r2SCAN meta-GGA predicts that a (001)-oriented surface of double perovskite IrNd2NaO6 (terminated by 2 O over NaIr, from the bulk band edges) (remark: 4f levels left out) has an electron affinity (EA) of 4.61 eV.